DFT results

scandium cobalt germanide Sc2CoGe3 (space group Cm) / r²SCAN / optical absorption per unit volume of a small spherical particle in water between 400 and 700 nm 14 μm²/μm³ / optical absorption per unit volume of a small spherical particle in water between 700 and 1350 nm 4.4 μm²/μm³